Computed values

BeZrN2 [Pnma, #62] / HSE06, on the structure from r²SCAN / high-frequency dielectric constant (HSE06): 6.87
RbAg2PO4 [I-42m, #121] / HSE06, on the structure from HSE06 / high-frequency dielectric constant (HSE06): 3.10
Sc2TcO5 [C2/m, #12] / HSE06, on the structure from r²SCAN / high-frequency dielectric constant (HSE06): 4.94
NaSc(CN2)2 [Pbcn, #60] / HSE06, on the structure from r²SCAN / high-frequency dielectric constant (HSE06): 3.71